Simulation summary

According to mBEEF, Fe2ZnAl in I-4m2 has an average DOS within approximately ±0.2 eV of the Fermi level of 0.562 states/eV per atom, a mean magnitude of the group velocity on the Fermi surface of 3.980 10⁵ m/s, a spin polarization around the Fermi energy of -50.68 % and a largest local spin magnetic moment μ_spin of 2.582 Bohr magnetons.
At the r²SCAN+SOC level, Ga2 In3 Sn2 in C2/m (remark: doubtful) shows an average DOS within approximately ±0.2 eV of the Fermi level of 0.409 states/eV per atom.
At the TM level, the (110) surface of Rh4Pt5Zn in P4/mmm (7.7 Å film) shows an average DOS within approximately ±0.2 eV of the Fermi level of 1.562 states/eV per atom.
At the rVV10 level, an ultrathin sheet of Nb2 Se6 Ti1 in C2/m (1 layer) shows an average DOS within approximately ±0.2 eV of the Fermi level of 0.665 states/eV per atom.
According to HISS+SOC, the (100) surface plane of Ga3 La1 Ni1 in I-4m2 (8.4 Å film) has an average DOS within approximately ±0.2 eV of the Fermi level of 0.286 states/eV per atom.
At the DFT (PBEsol) level, Hf6 P1 Si2 in P-62m shows an average DOS within approximately ±0.2 eV of the Fermi level of 0.269 states/eV per atom, a modulus of rigidity (Hill average) of 90.55 GPa, a Hill-averaged Young's modulus of 227.1 GPa, a C11 of 274.5 GPa, a C12 of 87.13 GPa and a C13 of 110.6 GPa.
According to hybrid DFT (HSE06), Si6 Ti1 V2 in C222 has an average DOS within approximately ±0.2 eV of the Fermi level of 0.240 states/eV per atom.
At the hybrid DFT (HSE06) level, BaMg2Au in Cmcm shows an average DOS within approximately ±0.2 eV of the Fermi level of 0.475 states/eV per atom.
At the MS1 level, the (11-20) surface plane of Ba1 Cu1 Pd1 Si1 in R3m (4.2 Å film) shows an average DOS within approximately ±0.2 eV of the Fermi level of 0.594 states/eV per atom.
According to r²SCAN+rVV10, As3 Se4 in R-3m has an average DOS within approximately ±0.2 eV of the Fermi level of 0.427 states/eV per atom.
According to DFT-LDA, the (110) surface plane of ordered LaP0.2Sb0.8 in I4/mmm (12.7 Å film) has an average DOS within approximately ±0.2 eV of the Fermi level of 0.131 states/eV per atom.
At the r²SCAN+SOC level, AgInSn2 in P4/mmm shows an average DOS within approximately ±0.2 eV of the Fermi level of 0.397 states/eV per atom and a mean magnitude of the group velocity on the Fermi surface of 9.559 10⁵ m/s.